DFT results

| crystal | method | remark | nearest-neighbour distance to Ta at the saddle point for the most facile hop [Å] | transition-state height above the clean surface's topmost atom, for the lowest-barrier hop [Å] | Bader charge in the transition state (TS) of the easiest hop [e] | abs(m_s) of the adatom from Hirshfeld partitioning, saddle point of the lowest-barrier hop [μB] |
|---|---|---|---|---|---|---|
| single Mo adatom on Ta(110) with 0.25 ML Cr substituted into the top layer | DFT (PBEsol) | the added element's arrangement is assumed | 2.37 | 1.78 | -0.33 | 0.23 |